zinc-blende AlP in F-43m, interstitial Cu by HSE06 + a hydrogenic model with r²SCAN's band mass (remark: a lower state may be missing; not converged with the cell's size; less sure for a partly filled d or f shell; this method missed its lab check) → trap level E<sub>t</sub> − E<sub>v</sub> (+1/0) 2.23 eV, trap depth E<sub>c</sub> − E<sub>t</sub> (+1/0) 0.05 eV
added Co atom in a-HfO<sub>2</sub>, ground-state site in each structural model, averaged over models by DD-PBE0 on r²SCAN geometries (remark: not checked against measurements; a learned potential made the glass) → trap level E<sub>t</sub> − E<sub>v</sub> (+3/+2) 1.56 eV, trap level E<sub>t</sub> − E<sub>v</sub> (+2/+1) 3.77 eV, trap level E<sub>t</sub> − E<sub>v</sub> (+1/0) 4.56 eV, trap level E<sub>t</sub> − E<sub>v</sub> (0/−1) 4.87 eV
α-silicon nitride, Ta<sub>i</sub> center by HSE06 (remark: a lower state may be missing; spin-orbit coupling matters here, and is left out; less sure for a partly filled d or f shell; the host's gap may be too narrow; this method missed its lab check) → trap level E<sub>t</sub> − E<sub>v</sub> (+3/+2) 2.04 eV, trap depth E<sub>c</sub> − E<sub>t</sub> (+3/+2) 4.09 eV, trap level E<sub>t</sub> − E<sub>v</sub> (+2/+1) 2.73 eV, trap depth E<sub>c</sub> − E<sub>t</sub> (+2/+1) 3.40 eV, trap level E<sub>t</sub> − E<sub>v</sub> (+1/−1) 4.65 eV, trap depth E<sub>c</sub> − E<sub>t</sub> (+1/−1) 1.48 eV
zinc-blende AlAs in F-43m, As on Al's site, in its lowest form at each charge by r2SCAN (remark: not checked against measurements) → trap level E<sub>t</sub> − E<sub>v</sub> (+2/+1) 0.38 eV, dε(+2/+1)/dP, referenced to the VBM 18 meV/GPa, ∂(E<sub>CBM</sub> − ε(+2/+1))/∂P -37 meV/GPa